Calculated properties

Formula & System & Theory & Shortest bond from adsorbate In to surface Ru [angstrom] \\
\hline
InCl$_{3}$ on an otherwise clean Ru(0001) surface & coverage 0.99 per nm², reacted: split into InCl (on Ru) and 2 × Cl (on Ru), 2 In-Cl bonds opened & rev-vdW-DF2 & 2.74 \\
InCl3 adsorbed on bare RuAl(110) & coverage 1.00 per nm², reacted: split into InCl (on Ru) and 2 × Cl (on Al and Ru), 2 In-Cl bonds opened & vdW-DF2 & 2.78 \\